Computed values

Crystal	Space group	Method	Remark	Result
Sr2InSbP	No. 11	r²SCAN+rVV10	-	5s-projected electron count per In site in the occupied bands 1.3; EF-referenced center of mass of the occupied In 5s partial DOS -5.91 eV; 5p-projected electron count per In site in the occupied bands 2.1; 5s-projected electron count per Sb site in the occupied bands 1.7; EF-referenced center of mass of the occupied Sb 5s partial DOS -9.13 eV; 5p-projected electron count per Sb site in the occupied bands 4.2
CuMnTe4	No. 10	r²SCAN+rVV10	-	heat of formation -0.19 eV/atom
FePtCu	No. 44	r2SCAN	-	abs(m_spin) on Fe (SOC) 3.26 Bohr magnetons; abs(m_spin) on Pt (SOC) 0.32 Bohr magnetons; net spin moment μS from a spin-orbit calculation 3.52 μB per formula unit
HoCo2Si2	No. 139	r2SCAN	-	wavelength of the dip in R(λ) 480 nm; reflectance R(λ_dip) 38 %
RhPt2Ga8	C2/m	r2SCAN	-	4d-projected electron count per Rh site in the occupied bands 8.4; EF-referenced center of mass of the occupied Rh 4d partial DOS -2.85 eV; 5d-projected electron count per Pt site in the occupied bands 8.9; EF-referenced center of mass of the occupied Pt 5d partial DOS -4.09 eV; 4s-projected electron count per Ga site in the occupied bands 1.1; EF-referenced center of mass of the occupied Ga 4s partial DOS -6.39 eV
Y2Ta2C3	C2/m	r2SCAN	-	unscreened Drude plasma frequency ħω_p 3.23 eV; minimum Drude plasma frequency over polarization directions 2.09 eV; energy of the lowest plasmon mode 16.88 eV; solar absorptance at zero transmittance 53 %; visible transmittance T_vis at a film thickness of 10 nm 35 %; hyperbolic spectral bandwidth Δ(ħω) 0.00 eV
TaWSe4	No. 187	r²SCAN+rVV10	-	imaginary dielectric function ε2 (interband only) at 0.5 eV 3.3; imaginary dielectric function ε2 (interband only) at 0.75 eV 0.61; imaginary dielectric function ε2 (interband only) at 1 eV 0.93; imaginary dielectric function ε2 (interband only) at 1.25 eV 3.6; imaginary dielectric function ε2 (interband only) at 1.5 eV 4.7; imaginary dielectric function ε2 (interband only) at 2 eV 3.7
Sc3SiSe2	No. 71	r2SCAN	-	dNN(Sc–Si) 2.66 Å; dNN(Sc–Se) 2.73 Å
Ni2Rh2GeSi	P4mm	HSE06	-	calculated band gap 0.00 eV
Na2AmIO6	No. 148	r²SCAN shifted to the HSE06 gap	-	refractive index at 589 nm (E ⊥ c) 1.97; refractive index at 589 nm for light polarized along c 1.98
Na2PaU2S6	No. 12	r²SCAN+rVV10	-	6d-projected electron count per Pa site in the occupied bands 2.4; 5f-projected electron count per Pa site in the occupied bands 1.8; DOS-weighted average of E − E_VBM over occupied Pa 5f states -1.24 eV; 6d-projected electron count per U site in the occupied bands 2.1; 5f-projected electron count per U site in the occupied bands 3.1; DOS-weighted average of E − E_VBM over occupied U 5f states -0.65 eV
CaLaAgFeO6	No. 7	r²SCAN+U	-	heat of formation -2.10 eV/atom
Ag3Al4	R-3m	r2SCAN	-	imaginary dielectric function ε2 (interband only) at 0.5 eV 143; imaginary dielectric function ε2 (interband only) at 0.75 eV 59; imaginary dielectric function ε2 (interband only) at 1 eV 45; imaginary dielectric function ε2 (interband only) at 1.25 eV 46; imaginary dielectric function ε2 (interband only) at 1.5 eV 44; imaginary dielectric function ε2 (interband only) at 2 eV 26
Ti4Nb2Mo	No. 2	r2SCAN	-	Ti 3d partial density of states at the Fermi level per eV per Ti atom 1.18; Nb 4d partial density of states at the Fermi level per eV per Nb atom 0.87; Mo 4d partial density of states at the Fermi level per eV per Mo atom 0.55
Zr8FeRh3	C222	r2SCAN	metallic, and in good metals electrons carry most of the heat	B/G ratio 8.64; longitudinal speed of sound 4.26 km s⁻¹; transverse elastic wave velocity vt 1.35 km s⁻¹; average acoustic velocity 1.54 km s⁻¹; ΘD 170 K; minimum lattice contribution to the thermal conductivity 0.53 W/(m K)
BaAu2Ga6	P4/mmm	r2SCAN	-	bulk resistivity times mean free path along the axis where the product is largest 27.8 ×10⁻¹⁶ Ω m²